Simulation summary

compound, system, method, remark, Bader charge on the reacting Sn atom in the transition state [e], Bader charge on the reacting O atom in the transition state [e], Bader charge on the reacting N atom in the transition state [e], Bader charge on the reacting H atom in the transition state [e]
hydroxylated rutile-SnO2(110) carrying 4.7 terminal OH nm⁻² and 4.7 bridging OH nm⁻², "reaction OH* + NH3 → NH2* + H2O (surface group's replacement), lateral cell area of 1.29 nm²", r²SCAN+rVV10, sensitive to the slab's thickness, 2.55, -1.29, -1.27, 0.61